Simulation summary

1. cubic VCoSi [F-43m], (001) in-plane biaxial strain of +2.4%: MS2 strain energy 16.42 meV per atom, ⟨σ_∥⟩ (tension positive) 8.266 GPa
2. rhombohedral Li3TaSSe3 [R3m]: GGA-PBEsol VRH shear modulus G 5.69 GPa, Young's modulus (Voigt–Reuss–Hill average) 14.42 GPa, C11 17.18 GPa, C12 4.72 GPa, C13 8.59 GPa
3. orthorhombic aluminum sulfide [Imm2]: SevenNet-l3i5 (machine-learned potential) cell volume per atom 22.3 A^3/atom
4. trigonal BaCaAg2As2 [P-3m1], (11-20) in-plane biaxial strain of -2%: LDA+SOC computed VBM–CBM gap 0.00 eV
5. orthorhombic CaMgPd2O6 [Amm2]: r2SCAN+D3(BJ) computed minimum direct band gap 1.467 eV
6. trigonal SrSnV2O8 [P-3m1], (11-20)-plane biaxial strain: -4.5%, cell clamped out of plane: GGA-PBEsol computed VBM–CBM gap 3.37 eV
7. Y2PdAg [P4/mmm]: BEEF-vdW cell volume per atom 23.3 A^3/atom
8. tetragonal AuPt2Zn [I-4m2]: MACE-MPA-0 (machine-learned potential) (remark: without LO-TO splitting) highest optical phonon frequency at Γ 155 1/cm
9. orthorhombic Y2SSe2 [Immm], (100) in-plane biaxial strain of -1.5%: PBEsol on HSE06 bands with spin–orbit coupling electron mobility (directional average, 300 K) 61.81 cm²/Vs, mean mobility of electrons parallel to the strained plane at T = 300 K 46.12 cm²/Vs, electron mobility μ_⊥ (perpendicular to the strained plane, T = 300 K) 93.18 cm²/Vs, one-third of the trace of the hole mobility tensor at 300 K 65.25 cm²/Vs, μ_p (∥ strained plane, avg., 300 K) 51.03 cm²/Vs, hole mobility perpendicular to the strained plane at 300 K 93.69 cm²/Vs
10. tetragonal Sr4TeSe3 [P4/mmm]: r2SCAN+D3(BJ) (remark: without LO-TO splitting) highest optical phonon frequency at Γ 167 1/cm
11. monoclinic Cd2Sn2AsP3 [C2]: HSE (remark: without LO-TO splitting) highest optical phonon frequency at Γ 345 1/cm
12. monoclinic TaPt2Se5Te [Cm]: rVV10 electronic DOS in a window of about ±0.4 eV centered on the Fermi energy 0.378 states/eV per atom, VRH shear modulus G 23.30 GPa, Young's modulus (Voigt–Reuss–Hill average) 59.52 GPa, isotropic Poisson ratio (VRH) 0.277, polycrystalline longitudinal sound velocity 2.965 km/s, transverse acoustic velocity v_T in polycrystalline form 1.646 km/s